Simulation summary

At the r2SCAN+rVV10 level, NaCdCl3 [R-3] shows a density of 3.32 g/cm³, an energy above competing phases of 6 meV/atom and a cohesive energy of 2.99 eV/atom.
At the PBE level, Li2MnCrS4 [Pc] shows a net magnetic moment of 0.00 μB/atom.
According to r²SCAN, ScPd6Bi [Fm-3m] has a theoretical band gap of 0.00 eV.
At the r²SCAN level, YbCo3 [R-3m] shows a density of 10.15 g/cm³, an energy above competing phases of -1 meV/atom, a cohesive energy of 4.10 eV/atom and a states at Fermi level of 1.02 per eV per atom.